Calculated properties

PBEsol gives β-CdAu (remark: doubtful) a density of 14.02 g/cm³. As measured, CdAu (trigonal, P31m) has a density of 14.02 g/cm³ (298 K, X-ray density, X-ray diffraction).
PBEsol+D3(BJ) predicts that InBP2 (P3m1) has a density of states within about 0.4 eV of the Fermi level of 0.379 states/eV per atom.